a-In2O3, O atom (bonded to 4 In; 2.95 Å from the defect) (the lower in coupling of 2 such) at interstitial H (charge -1; as H on metal; nearest metals In at 1.8 Å, In at 1.9 Å, In at 2.8 Å, In at 2.9 Å and In at 3.5 Å) | HSE06 on r2SCAN geometries (remark: such values missed their lab check; a learned potential made the glass; usually not the lowest form at this charge) | oxygen-17 quadrupolar coupling C_Q: -2.08 MHz
copper dialuminide [I4/mcm], isolated 0.71 nm thick (110) slab, 7-atomic-layer slab, both surfaces Al-terminated, unrelaxed spacing of 0.77 Å to the subsurface Cu layer, T = 300 K, transport along [001] | r²SCAN (remark: not checked against measurements) | Sharvin conductance per unit width: 8.56 G₀/nm | ballistic Landauer conductance per cross-sectional area G/A: 0.938 ×10¹⁵ S/m² | ballistic conductance per area normalized to the bulk value: 0.842 | bulk-normalized conductivity (CRTA, same τ as bulk): 0.699
gas-phase dissociation AsH2(NMe2)⁺ → AsH2 + NMe2⁺ | ωB97M-V//ωB97X-D3(BJ) (remark: not checked against measurements; a ground state's spin is unsure; the ion is taken intact, though it has a lower isomer) | dissociation energy at 0 K: 3.32 eV
isolated neutral C–Fe diatomic system, lowest-energy electronic solution found | scalar-relativistic r2SCAN | relative energy E_rel of the second-lowest vs. the lowest electronic configuration found at 0.1 Å: 0.42 eV | relative energy E_rel of the second-lowest vs. the lowest electronic configuration found at 0.125 Å: 0.48 eV | relative energy E_rel of the second-lowest vs. the lowest electronic configuration found at 0.15 Å: 0.41 eV | relative energy E_rel of the second-lowest vs. the lowest electronic configuration found at 0.2 Å: 0.07 eV | relative energy E_rel of the second-lowest vs. the lowest electronic configuration found at 0.25 Å: 0.20 eV | relative energy E_rel of the second-lowest vs. the lowest electronic configuration found at 0.3 Å: 0.23 eV
aqueous-phase Si–O bond scission in the SiO2 cluster model Si(OH)3-OSiH3 by HF in the presence of acetic acid, reactants plus 3 explicit H2O, preformed etchant complex conc. 1 M, associative mechanism | LC-ωPBE-D3(BJ)/SMD//B3LYP-D4 (remark: this method missed its lab check; a structure keeps a stray imaginary mode) | Gibbs free energy of the second intermediate (adduct) relative to the separated reactants at 25 °C: 18.3 kJ mol⁻¹
m-zirconium dioxide, substitutional fluorine impurity at the oxygen site (F_O), C1-symmetric defect at the 3-fold O site, q = +1 | HSE06 at r2SCAN's lattice | average distance between the defect F atom and 2 neighboring Zr atoms: 2.185 Å
monoclinic hafnia [P21/c], substitutional sulfur impurity at the oxygen site (S_O), charge +1, spin 1/2, on the O site with 3 Hf at a mean 2.08 Å, about C1 symmetry, nucleus: S with 2 O at 2.35 to 2.58 Å and 4 Hf at 2.43 to 2.89 Å, part of the defect and with the most spin | r2SCAN on HSE06 geometries (remark: this charge is never the stable one) | e²Qq/h of ³³S: -30.2 MHz | Voronoi spin population of the atom: 0.528 electrons
cubic diamond (carbon), oxygen–germanium complex (O_C–Ge_C), charge state -2 | r²SCAN (remark: such values missed their lab check) | C 1s BE(defective) − BE(pristine), initial state only, 2-atom mean for the lower-valued of 2 kinds of site at 2.8 Å from the defect centre: -1.97 eV | initial-state C 1s core-level binding energy shift relative to the pristine crystal, averaged over 3 atoms at 2.8 Å from the defect center (higher value of 2 inequivalent site types at that distance): -1.67 eV | initial-state shift in C 1s core-electron binding energy (ΔCEBE) from its perfect-crystal value, for a single atom 3.1 Å from the defect center: -1.62 eV | initial-state C 1s core-level binding-energy shift relative to the perfect crystal, averaged over 2 atoms 3.2 Å from the defect center: -1.27 eV
Hf2Si2O5N2 (amorphous), reaction Si-N + HF → Si-F + H-N of one molecule with one Si-N bond, at one 1.78 Å bond picked for a low transition state and for a low product, with the attacked Si bonded to 3 O and 1 N, and the leaving N to 3 Si at angles of 116° and 120° to the bond, in the product | r2SCAN+rVV10 (remark: a learned potential made the glass; the molecule splits at another bond first) | net Bader charge of the silicon atom under attack: 3.27 e | AIM charge on the departing nitrogen atom: -2.03 e | q_Bader(F of the molecule): -0.86 e | net Bader charge on the transferring H: 0.50 e
gas-phase reaction Te(OtBu)2 + H2O → Te(OH)(OtBu) + tBuOH | transition-state theory on CCSD(T)//ωB97M-V (remark: not checked against measurements; the barrier from the reactants' complex may be much higher) | log10(k′/s⁻¹), with k′ the pseudo-first-order rate constant at 100 Pa co-reactant and 200 °C: -5.1 | log10(k′/s⁻¹), with k′ the pseudo-first-order rate constant at 100 Pa co-reactant and 300 °C: -3.8 | log10(k′/s⁻¹), with k′ the pseudo-first-order rate constant at 100 Pa co-reactant and 400 °C: -2.9
amorphous In-Ga-Zn oxide (In:Ga:Zn = 3:1:2), 13 O atoms (those within 4 Å of the defect) at an O vacancy (charge +2; the missing O was bonded to 3 In and 1 Zn; nearest metals Zn at 1.9 Å, In at 1.9 Å, In at 2.6 Å, In at 2.9 Å and In at 3.0 Å) | r²SCAN (remark: not checked against measurements; a learned potential made the glass; without the cell's charged background, about 0.2 eV higher per unit of positive charge) | mean initial-state chemical shift in O 1s binding energy with respect to the same sites in the defect-free host: -0.05 eV
gaseous MnO2F, name: fluorodioxomanganese | B2GP-PLYP-D3(BJ)//ωB97X-D3(BJ) (remark: not checked against measurements; a ground state's spin is unsure; spin-contaminated) | IP_ad (cation rearranges during geometry optimization): 10.14 eV | EA_vert: 2.79 eV | vertical detachment energy of the anion: 3.90 eV
third TS of the aqueous Si(GeH3)(OH)2-GeH3 + H3PO4 reaction (Si-Ge bond-breaking pathway, cluster model of SiGe), 3 further explicit waters, etchant at 1 mol/L, associative path; at this point: H transfer | ωB97M-V/SMD//B3LYP-D4 | IAO net charge q(Si) of the central atom: 1.55 e | leaving Ge atom charge (IAO): -0.13 e
germanium atom replacing sulfur in a free-standing 2H-WS2 monolayer | r2SCAN+rVV10 | thermodynamically stable charge state with the Fermi level at mid-gap: 0.00 e
the aqueous equilibrium [HfCl(OH)5]²⁻ + Cl⁻ + H⁺ ⇌ [HfCl2(OH)4]²⁻ + H2O | PBE0-D3(BJ)/SMD//B3LYP-D4 with no outer waters and a literature proton hydration energy (remark: not checked against measurements, and ωB97M-V/SMD's mean absolute error on binding constants is 8.1 log units) | log_10 K (25 °C): 15.0
pre-reactive complex for gas-phase ligand exchange between NbI5 and AlH3 to form NbHI4 and AlH2I, spin singlet | ωB97X-D3(BJ) | S − S(separated reactants) at 298 K and 1 bar: -129.8 J/(mol K) | sum of Hirshfeld charges on the atoms of the first reactant: 0.33 e
the gas-phase reaction CoCp(CO)(N2) → CoCp(N2) + CO | a collision-limit estimate on CCSD(T)//PBE0-D3(BJ) (remark: not checked against measurements; a ground state's spin is unsure; a large T1 diagnostic) | log10 of an upper bound on the high-pressure rate constant in s⁻¹ at 200 °C: 1.0 | log10 of an upper bound on the high-pressure rate constant in s⁻¹ at 300 °C: 4.1 | log10 of an upper bound on the high-pressure rate constant in s⁻¹ at 400 °C: 6.2
ferroelectric lithium tantalate, arsenic interstitial (As_i) | r²SCAN (remark: the guest may have taken a host atom's site) | shortest As–O separation, defect charge +3: 1.94 Å | shortest As–O separation, defect charge +1: 2.02 Å
iridium [Fm-3m], tensile loading in the [221] direction, uniaxial stress state | r²SCAN | [1-10] lateral strain at a longitudinal tensile strain of 1%: -0.1 % | [1-10] lateral strain at a longitudinal tensile strain of 2.5%: -0.3 % | [1-10] lateral strain at a longitudinal tensile strain of 5%: -0.7 %
hydroxylated wurtzite ZnO(0001), with 5.6 bridging OH per nm², reaction O-H* + RuO4 → O-RuO3(OH)*, 1.08 nm² cell | r2SCAN+rVV10 (remark: the polar slab has an unscreened field) | dTS(H–O) of the bond formed in the reaction: 1.21 Å | dTS(Ru–O) of the bond formed in the reaction: 1.80 Å | O–H separation at the saddle point for the bond that breaks: 1.21 Å | lower bound for the imaginary normal-mode frequency of the first-order saddle point: 425 cm⁻¹ | ZPE contribution to the energy of the transition state measured from the separated reactants: -0.05 eV
Lu-doped rutile TiO2 with 2 Lu replacing Ti and 1 O vacancy per 16 formula units, lowest-energy config. found, stress σ = 0, s.g. P1 | GGA-PBEsol (remark: not checked against measurements; the rutile cell can't hold a distortion that may lower it) | lowest zone-center optical phonon frequency of the 47-atom cell without LO-TO splitting: 34 cm⁻¹ | highest zone-centre optical phonon frequency in the 47-atom cell without LO-TO splitting: 830 cm⁻¹
amorphous SiO2 with 4.1×10¹⁴ OH/cm², (cyclopentadienyl)tris(dimethylamido)hafnium adsorbed on a full inhibitor layer of 2,2,6,6-tetramethyl-3,5-heptanedione (enol) (bound by Hthd + OH* → C11H19O2* + H2O; 1.4 per nm²), less one molecule per cell,, 10 Pa gas pressure, 1.45 nm² cell | transition-state theory on optB88-vdW//r2SCAN+rVV10 (remark: not checked against measurements; one patch of a glass that a learned potential made; the slab has a lower form; with estimated vibrations) | log10 θeq of the intact molecule at 250 °C, neglecting reactions: -3.3
low-density amorphous InGaZnO4 (5.24 g/cm³), In atom (bonded to 5 O; 2.66 Å from the defect) at interstitial H (charge +1; as a hydroxyl; nearest metals Zn at 2.4 Å, In at 2.5 Å, In at 2.7 Å, In at 2.7 Å and Zn at 3.6 Å) | LAK on r2SCAN geometries (remark: such values missed their lab check, which had only other elements; a learned potential made the glass) | ¹¹⁵In NMR quadrupolar coupling parameter C_Q: -142 MHz
isolated neutral V–Bi diatomic system, sign convention: + for a positive Bi end, state: lowest found | scalar-relativistic r2SCAN | dipole moment at R = 1.3 Å: -1.47 D | dipole moment at R = 1.4 Å: -1.15 D | dipole moment at R = 1.5 Å: -1.00 D | dipole moment at R = 1.6 Å: -1.63 D | dipole moment at R = 1.8 Å: -2.51 D | dipole moment at R = 2 Å: -3.04 D